DFT results

gas-phase reaction Ir(Me-amd)(CO)$_2$ + HI → IrH(Me-amd)I(CO)$_2$, Me-amd: N,N'-dimethylacetamidinate by ωB97X-D3(BJ) → net charge on the Ir atom in reactant 1 by Hirshfeld partitioning 0.06 e, R_I–H (reacting bond in reactant 2) 1.61 angstrom, Mayer bond order of the reacting I-H bond in the second reactant 0.99, q$_{Hirshfeld}$(I) in reactant 2 -0.06 e